| Crystal | System | Theory | Remark | Log10 of the total one-step unimolecular decomposition rate in s⁻¹ (100 °C) | Log10 of the total one-step unimolecular decomposition rate in s⁻¹ (200 °C) | Log10 of the total one-step unimolecular decomposition rate in s⁻¹ (300 °C) | Log10 of the total one-step unimolecular decomposition rate in s⁻¹ (400 °C) | Temperature at which the total one-step unimolecular decomposition rate reaches 0.01 s⁻¹ [°C] |
|---|---|---|---|---|---|---|---|---|
| gaseous SiH4 | 10 Pa in 100 Pa of N2 | unimolecular rate theory on ωB97M(2)//PBE0-D3(BJ) | the same calculation in ωB97M-V missed its lab check on main-group rates | -22.1 | -14.9 | -10.2 | -7.0 | 655 |